Simulation summary

α-Ga2O3 (#167), La-on-Ga substitution, neutral, La relaxed off-center, defect concentration 1 × 10²⁰ cm⁻³, 300 K, RTA; PBEsol (partly with r2SCAN force constants) + T-matrix and Boltzmann transport (remark: the same calculation in r2SCAN missed its lab check; the change in the bonds probably reaches beyond the atoms calculated); frequency up to which the spectral thermal conductivity integrates to 50% of κ_lat: 2.3 THz; phonon mean-free-path threshold below which 50% of heat conduction occurs: 55 nm